First-principles data

formula; symmetry; system; method; remark; result
Rh5NiS8; No. 119; neutral S monovacancy (V_S) (next to 4 Rh), 28-atom supercell, elemental reference states; MACE-MPA-0 (machine-learned potential); -; formation energy 1.75 eV
CsSrBr3; No. 161; -; SCAN+rVV10; doubtful: it includes the strain energy of another functional's geometry; formation energy -2.43 eV per atom
IrCo2Cu2Al5; No. 12; Ga-for-Al substitution (Ga_Al) (next to 3 Al, 3 Co, 3 Cu and 2 Ir), 1 out of 15; rVV10; -; density of states within about 0.4 eV of the Fermi level 0.473 states/eV per atom
LaPtAuSi2; No. 129; (100) slab, thickness t = 6.5 Å; r2SCAN+SOC; -; density of states within about 0.2 eV of the Fermi level 0.515 states/eV per atom
Mo2GaC MAX phase; No. 194; Cl-for-C substitution (Cl_C), 1 out of 8; r2SCAN; -; substitution energy 2.77 eV
Ta4InC2P; No. 187; Hf-for-Ta substitution (Hf_Ta) (site 1 of 2), 1 out of 16; r2SCAN; -; "lattice constant a 3.244 Å; lattice constant c 12.90 Å; mean distance from the doped site to its 3 nearest neighbours 2.264 Å; change in volume per atom 0.608 %"
Mg3PdZn; No. 12; -; r2SCAN+SOC; doubtful: it includes the strain energy of another functional's geometry; formation energy -0.33 eV per atom
ScAgSe2; No. 160; -; r2SCAN+D3(BJ)-ATM; -; "computed widest gap near the Fermi level 1.132 eV; computed gap between filled and empty levels 1.132 eV"
CrPd8; No. 139; (100) slab, thickness t = 8.2 Å; PBEsol; not the ground state; "density of states within about 0.2 eV of the Fermi level 1.769 states/eV per atom; spin polarisation near the Fermi level 35.74 %; largest spin moment on one atom 2.723 μB"
W2Mo3S6Se4; No. 8; two-dimensional structure, 2 ML; optB88-vdW; -; hole mass (harmonic mean over directions) 1.141 m_e
Ru2Rh3CoAl6; I4/mmm; neutral Ru-on-Al antisite (next to 4 Rh and 4 Ru), 24-atom cell; PBEsol; doubtful; net spin moment of the cell 1.62 μB
IrCuZnGa; -; (100)-oriented film, thickness ≈ 10 Å, Au substituted for the outermost Cu; HSEsol; -; computed band gap 0.00 eV
La2Ru2CGe2; C2/m; S substituting for C, 1 in 4; r2SCAN+SOC; -; density of states within about 0.4 eV of the Fermi level 0.505 states/eV per atom
BaPdAg2In4; No. 166; Cu-for-Pd substitution (Cu_Pd), 1 out of 4; WC; -; density of states within about 0.4 eV of the Fermi level 0.417 states/eV per atom
TaPd14Cu; No. 123; Ni-for-Pd substitution (Ni_Pd) (site 3 of 5), 1 out of 28; r2SCAN; -; "lattice constant a 5.539 Å; lattice constant c 7.694 Å; mean distance from the doped site to its 12 nearest neighbours 2.751 Å; change in volume per atom -0.595 %"
Ti3Zn2Ga; No. 65; -; r2SCAN; -; volume 15.3 Å³ per atom
CsThS2F; No. 11; -; PBEsol; -; volume 30.7 Å³ per atom
V2O3; No. 12; -; r2SCAN; -; density of states within about 0.4 eV of the Fermi level 0.582 states/eV per atom
Si2GeSn; No. 164; Bi-for-Ge substitution (Bi_Ge), 1 out of 8; PBEsol; -; substitution energy 1.08 eV
As4Te3S3; No. 8; -; MGGAC; doubtful; hole mass (harmonic mean over directions) 0.819 m_e
Ti2FeIn; P4/mmm; (110) surface, 4.1 Å film; PBEsol; -; surface energy 1.67 J/m²
MgIn2P2; No. 194; (10-10) slab, thickness t = 6.8 Å; MACE-MPA-0 (machine-learned potential); -; surface energy 0.81 J/m²
Ba5Bi2OSe; P4/mmm; Sb substituting for Se, 1 in 4; PBEsol; doubtful; substitution energy 2.10 eV
V2CrCo; No. 123; (110) slab, thickness t = 8.1 Å; N12; -; work function 4.31 eV
RhCo4Al5; No. 123; (110) slab, thickness t = 8.1 Å; PBEsol; -; density of states within about 0.2 eV of the Fermi level 0.669 states/eV per atom
Pt5Pd; No. 123; -; HSE06; -; density of states within about 0.4 eV of the Fermi level 1.198 states/eV per atom
Ba4CaAg; No. 123; (110) slab, thickness t = 5.8 Å; r2SCAN+SOC; doubtful: it includes the strain energy of another functional's geometry; surface energy 0.34 J/m²
Ti4BTe2; No. 87; neutral Te monovacancy (V_Te), 28-atom supercell; HSE06; -; density of states within about 0.4 eV of the Fermi level 0.538 states/eV per atom
Li2BaSrSb2; No. 164; -; PET-MAD-S 1.6+D3(BJ) (machine-learned potential); -; "elastic constant C44 28.77 GPa; Poisson's ratio (Hill average) 0.196; longitudinal speed of sound in a polycrystal 3.850 km/s; transverse speed of sound in a polycrystal 2.366 km/s; elastic Debye temperature 252.6 K"
GeHfO3; No. 160; (11-20) slab, thickness t = 11.5 Å; rev-vdW-DF2; -; electron affinity 2.94 eV
MgNi4Ga3; No. 166; -; PBEsol; without LO-TO splitting; highest zone-center phonon frequency 325 cm⁻¹
ScAsS3; P21/m; -; rVV10; -; formation energy -1.15 eV per atom